When bond scission Si₃H₈* → SiH₃SiHSiH₃* + H* on Ru/Si-terminated CsCl-structure RuSi(110) bearing 2.1 coadsorbed trimethylenemethane per nm² (0.97 nm² cell, tmm: trimethylenemethane) is calculated with harmonic transition-state theory on r2SCAN+rVV10//rev-vdW-DF2 (remark: the same calculation in rev-vdW-DF2 missed its lab check on clean surfaces' barriers; the surface itself rearranges; a bond is so stretched that an adsorbate may be little more than its pieces; the layer rearranges into a higher form than its reference, and a lower one may exist; the barrier may be far too high, as the path may not begin at the reactant's lowest pose), the log10(k_rev/s⁻¹) at 300 °C, per site at unit coverages is 5.5.
We ran harmonic transition-state theory on rev-vdW-DF2 on the dissociation of adsorbed SiH₃Cl into adsorbed SiH₃ and Cl on the Br-covered, Si-terminated Mo₃Si(110) surface (7.4 Br nm⁻²) (slab area 1.35 × 10⁻¹⁴ cm² per cell) (remark: this method missed its lab check on clean surfaces' barriers; the layer rearranges into a higher form than its reference, and a lower one may exist; an adsorbed state may be short-lived) and found that its log10(k_rev/s⁻¹) at 300 °C, per site at unit coverages is 11.9.
We ran harmonic transition-state theory on RPBE//rev-vdW-DF2 on the elementary step MoOCl₄* → MoOCl₃* + Cl* on O-covered Mo(110) with 10.7 preadsorbed O atoms per nm² (slab area 1.12 × 10⁻¹⁴ cm² per cell) (remark: the layer rearranges into a higher form than its reference, and a lower one may exist; an adsorbed state may be short-lived; it may split as it lands; a ligand has nearly left the adsorbed molecule; the layer has a lower arrangement that the search missed; the barrier may be far too high, as the path may not begin at the reactant's lowest pose; a lower path, on which other bonds change too, may exist) and found that its log10(k_rev/s⁻¹) at 300 °C, per site at unit coverages is -3.6.
When the reaction IrCp(CO)2* → Ir(cyclo[CCHCHCHCH])(CO)2* + H* on Ir(211) is calculated with harmonic transition-state theory on RPBE//rev-vdW-DF2 (remark: an adsorbate's ring lies on the surface, and has nearly left its metal; it probably has a faster way to split), the log10(k_rev/s⁻¹) at 300 °C, per site at unit coverages is 0.9.
We ran harmonic transition-state theory on r2SCAN+rVV10//rev-vdW-DF2 on the reaction Ni(tmeda)Cl2* + AlI3* → Ni(tmeda)Cl* + AlClI3* on Al-terminated NiAl(100) (tmeda: tetramethylethylenediamine) (remark: the same calculation in rev-vdW-DF2 missed its lab check on barriers; an adsorbate has partly split; the barrier may be far too high, as the path may not begin at the reactant's lowest pose; only an estimate, as no saddle converged; further bonds break past the saddle) and found that its log10(k_rev/s⁻¹) at 300 °C, per site at unit coverages is 6.1.
When the reaction HCOOH* → CHOH* + O* on Rh(111) precovered with 1.9 (MeCp) per nm² (1.57 nm² cell) is calculated with harmonic transition-state theory on RPBE//rev-vdW-DF2, the log10(k_rev/s⁻¹) at 300 °C, per site at unit coverages is 6.0 and the log10 of the unblocked reaction probability per gas-surface encounter at 300 °C (no blocking by the layer) is -15.6.
We ran harmonic transition-state theory on r2SCAN+rVV10//rev-vdW-DF2 on the reaction SiH2I2* → SiH2I* + I* on Ni/Si-terminated NiSi(111) precovered with 6.9 Cl per nm² (1.16 nm² cell) (remark: the same calculation in rev-vdW-DF2 missed its lab check on clean surfaces' barriers; the barrier may be too low, as DFT didn't follow the whole path) and found that its log10(k_rev/s⁻¹) at 300 °C, per site at unit coverages is -2.7 and its log10 of the unblocked reaction probability per gas-surface encounter at 300 °C (no blocking by the layer) is -12.0.
We ran harmonic transition-state theory on optB88-vdW//rev-vdW-DF2 on the reaction W(cyclo[CCHCHCHCHCH])* → W* + cyclo[CCHCHCHCHCH]* on W(110) (remark: the same calculation in rev-vdW-DF2 missed its lab check on barriers) and found that its log10(k_rev/s⁻¹) at 300 °C, per site at unit coverages is 9.7.
We ran harmonic transition-state theory on r2SCAN+rVV10//rev-vdW-DF2 on O₃* → O₂* + O* on Ru(0001) precovered with 2.0 CH₂CHCHCH₂/nm² (slab area 1.02 × 10⁻¹⁴ cm² per cell) (remark: the same calculation in rev-vdW-DF2 missed its lab check on clean surfaces' barriers; an adsorbed state may be short-lived; no saddle, as the path falls straight to the products; may be too fast, as any rise to the separated fragments isn't counted; a reactant or product has no intact minimum; further bonds break past the saddle) and found that its log10(k_rev/s⁻¹) at 300 °C, per site at unit coverages is -13.7.
When the reaction Ni(C2H5)Cl* → Ni(C2H4)Cl* + H* on Al-terminated Ni2Al3(10-11) is calculated with harmonic transition-state theory on rev-vdW-DF2 (remark: this method missed its lab check on barriers; a bond is so stretched that an adsorbate may be little more than its pieces; the barrier may be too low, as DFT didn't follow the whole path), the log10(k_rev/s⁻¹) at 300 °C, per site at unit coverages is 8.6.
When the reaction CH3CNC(CH2)CH2* → CH2C(CH2)NCCH2* + H* on Co/Si-terminated CoSi2(110) is calculated with harmonic transition-state theory on r2SCAN+rVV10//rev-vdW-DF2 (remark: the same calculation in rev-vdW-DF2 missed its lab check on barriers), the log10(k_rev/s⁻¹) at 300 °C, per site at unit coverages is 8.4.
We ran harmonic transition-state theory on rev-vdW-DF2 on Ta(CH₃)₂(NH₂)Cl₂* → Ta(CH₃)₂Cl₂* + NH₂* on TaN(10-11) (ε phase, N-term.) (remark: this method missed its lab check on barriers) and found that its log10(k_rev/s⁻¹) at 300 °C, per site at unit coverages is 4.3.